{"formula": "amorphous InGa3Zn2O8 with an amorphous Al2O3 overlayer", "case": "Al atom (bonded to 1 H at 1.64 Å and 3 O at 1.72 to 1.78 Å; bonded to the added H; 1.8 Å into the amorphous Al2O3 from the interface) at an O vacancy with added 2 H (charge +2; 0.1 Å into the amorphous Al2O3 from the interface) in a stack", "xc": "HSE06 ΔSCF", "remark": "atoms' shifts narrowly missed their lab check; one small model of the interface; includes a wider rearrangement of the stack; the frozen core made Al's shifts 12% off in test molecules", "Al 2p chemical shift from the average binding energy in the bulk-like region of the amorphous Al2O3 in the absence of the defect [eV]": 0.56}
{"formula": "wurtzite GaN", "sg": "P63mc", "case": "Al on Ga's site next to Mg on Ga's site, charge -1, atom: Al with 4 N at 1.85 to 1.91 Å, part of the defect", "xc": "PBEsol ΔSCF on r²SCAN geometries", "remark": "such values missed their lab check, which had only other elements", "Al 2p XPS chemical shift vs. Al on the Ga site (q = 0) [eV]": -0.51}
{"formula": "AlN (aluminum nitride)", "case": "H_i-Y_Al complex, charge -1, atom: Al with 1 H at 1.76 Å and 4 N at 1.88 to 1.96 Å, 1.8 Å from the defect", "xc": "PBEsol ΔSCF on r²SCAN geometries", "remark": "such values missed their lab check, which had only other elements", "change in aluminum 2p binding energy from its perfect-crystal value [eV]": -0.80}